{"formula": "TaCrSe4", "case": "2D slab", "xc": "GGA-PBEsol", "DOS within ~0.2 eV of EF [states/eV per atom]": 0.388, "DOS spin polarization near EF [%]": 13.19, "maximum site-projected spin moment [Bohr magnetons]": 2.462}
{"formula": "Fe", "sg": "Fm-3m, No. 225", "case": "-0.8% biaxial strain in the (001) plane", "xc": "DFT-LDA", "remark": "doubtful", "DOS within ~0.2 eV of EF [states/eV per atom]": 1.553, "avg. Fermi velocity vF [10⁵ m/s]": 4.038}
{"formula": "Li2AgBi", "sg": "Fm-3m", "xc": "GGA-PBEsol", "DOS within ~0.2 eV of EF [states/eV per atom]": 0.312, "avg. Fermi velocity vF [10⁵ m/s]": 7.281}
{"formula": "MnP-type PdGe", "xc": "r²SCAN", "DOS within ~0.2 eV of EF [states/eV per atom]": 0.231}
{"formula": "LiPtSb3", "sg": "I4mm, No. 107", "xc": "r²SCAN+SOC", "DOS within ~0.2 eV of EF [states/eV per atom]": 0.466}
{"formula": "Ni4CoMn3", "sg": "Cmmm, No. 65", "xc": "GGA-PBE", "remark": "doubtful", "DOS within ~0.2 eV of EF [states/eV per atom]": 0.866, "DOS spin polarization near EF [%]": -33.77}
{"formula": "W2V2CN3", "sg": "Pmm2, No. 25", "xc": "r²SCAN", "DOS within ~0.2 eV of EF [states/eV per atom]": 0.276}
{"formula": "Co2Ni2GeSi3", "sg": "Pm", "case": "-1% biaxial strain in the (001) plane", "xc": "r²SCAN", "DOS within ~0.2 eV of EF [states/eV per atom]": 0.348}
{"formula": "ZrSe2", "sg": "Fm-3m", "xc": "r²SCAN", "remark": "doubtful", "DOS within ~0.2 eV of EF [states/eV per atom]": 0.272}
{"formula": "Ni2Ir2SiGe3", "sg": "Pm, No. 6", "xc": "GGA-PBE", "remark": "doubtful: the k-mesh, or the interpolation on it, may be too coarse", "DOS within ~0.2 eV of EF [states/eV per atom]": 0.363}
{"formula": "NiZrHfSi2", "sg": "I-4m2, No. 119", "xc": "GGA-PBE", "DOS within ~0.2 eV of EF [states/eV per atom]": 0.834}
{"formula": "ReWS4", "case": "2D slab", "xc": "r²SCAN", "DOS within ~0.2 eV of EF [states/eV per atom]": 0.452}
{"formula": "AlSnAsSe", "sg": "P4/mmm, No. 123", "xc": "GGA-PBEsol", "DOS within ~0.2 eV of EF [states/eV per atom]": 0.260, "avg. Fermi velocity vF [10⁵ m/s]": 9.323}
{"formula": "Ni2In3", "sg": "P-3m1", "case": "at 9 GPa", "xc": "GGA-PBE", "DOS within ~0.2 eV of EF [states/eV per atom]": 0.303}
{"formula": "Ag3As", "sg": "Pmm2", "xc": "r²SCAN", "DOS within ~0.2 eV of EF [states/eV per atom]": 0.282}
{"formula": "MnNb2B2", "sg": "P4/mbm, No. 127", "case": "no spin", "xc": "DFT-LDA", "DOS within ~0.2 eV of EF [states/eV per atom]": 0.643}
{"formula": "Cu2ClF", "sg": "P4/mmm, No. 123", "xc": "GGA-PBEsol", "DOS within ~0.2 eV of EF [states/eV per atom]": 0.137, "elastic tensor component C11 [GPa]": 76.10, "elastic tensor component C12 [GPa]": 67.16, "elastic tensor component C13 [GPa]": 77.25, "elastic tensor component C33 [GPa]": 189.8, "elastic tensor component C44 [GPa]": -0.63}
{"formula": "Si4CGe3", "sg": "Amm2, No. 38", "case": "-1% uniaxial strain along [010]", "xc": "GGA-PBEsol", "DOS within ~0.2 eV of EF [states/eV per atom]": 0.122, "strain energy per atom [meV atom⁻¹]": 0.865, "uniaxial stress (tension positive) [GPa]": -1.573}
{"formula": "ThIrGa", "sg": "P-62m", "xc": "r²SCAN", "DOS within ~0.2 eV of EF [states/eV per atom]": 0.568}
{"formula": "Ni2LaAs2", "sg": "I4/mmm, No. 139", "case": "at 1.5 GPa", "xc": "GGA-PBE", "DOS within ~0.2 eV of EF [states/eV per atom]": 0.446}
{"formula": "α′-CoFe", "xc": "PW91", "DOS within ~0.2 eV of EF [states/eV per atom]": 0.748, "avg. Fermi velocity vF [10⁵ m/s]": 3.780, "DOS spin polarization near EF [%]": -57.73, "maximum site-projected spin moment [Bohr magnetons]": 2.760, "expt.": "ordered moment 3 μB (B2, for Fe, ordered alloy, approximate value, polarised neutron diffraction)"}
{"formula": "MnFeP2O6", "sg": "Cm", "xc": "GGA-PBE", "remark": "doubtful", "DOS within ~0.2 eV of EF [states/eV per atom]": 0.133, "DOS spin polarization near EF [%]": -45.75, "maximum site-projected spin moment [Bohr magnetons]": 3.981}
{"formula": "Ga3Au3Hf2", "sg": "Amm2, No. 38", "case": "-2.4% uniaxial strain along [001]", "xc": "GGA-PBEsol", "DOS within ~0.2 eV of EF [states/eV per atom]": 0.499, "strain energy per atom [meV atom⁻¹]": 3.442, "uniaxial stress (tension positive) [GPa]": -2.594}
{"formula": "NbTiSiGe", "sg": "Pmm2, No. 25", "case": "+2% biaxial strain in the (001) plane, other dimensions held", "xc": "GGA-PBEsol", "DOS within ~0.2 eV of EF [states/eV per atom]": 0.576, "strain energy per atom [meV atom⁻¹]": 15.12, "half-trace of the in-plane stress tensor (compression negative) [GPa]": 7.573}